First-principles data

* ordered CuIn$_{0.5}$Al$_{0.5}$SSe(100) [C2, no. 5], 13.8-Å-thick slab: LDA calculated band gap 0.87 eV
* ordered WS$_{1.5}$Te$_{0.5}$ [P2/m, no. 10], isolated sheet, 2-layer: r2SCAN+D3(BJ) calculated band gap 1.35 eV
* Cu$_{3}$Co$_{3}$Ti$_{2}$ [Fmmm, no. 69]: HSE06 calculated band gap 0.00 eV
* V$_{2}$Ta$_{3}$C$_{5}$(100) [C2/m, no. 12], 17.7-Å-thick slab: HSE06 calculated band gap 0.00 eV
* Cs$_{2}$SiH$_{6}$(11$\bar{2}$0) [P$\bar{3}$m1, no. 164], 11.5-Å-thick slab: HSE06 calculated band gap 2.76 eV
* Zn$_{2}$CdSSe$_{2}$(100) [I$\bar{4}$m2, no. 119], 4.0-Å-thick slab: r2SCAN calculated band gap 2.48 eV
* PbSrO$_{2}$ [P4/mmm, no. 123]: HSE06 calculated band gap 0.81 eV
* ThBaSb$_{2}$ [R$\bar{3}$m, no. 166]: HSE06 calculated band gap 0.30 eV
* GaPtS(100) [P2$_{1}$, no. 4], 11.0-Å-thick slab: HSE06 calculated band gap 0.53 eV
* ordered Hf$_{0.5}$Zr$_{0.5}$S$_{0.5}$Se$_{1.5}$ [Cm, no. 8]: HISS calculated band gap 1.53 eV
* SnCdAsSb(010) [Cc, no. 9], 13.4-Å-thick slab: HSE06 calculated band gap 0.95 eV
* GaIr$_{4}$Sc$_{5}$ [P4/mmm, no. 123]: HSE06 calculated band gap 0.00 eV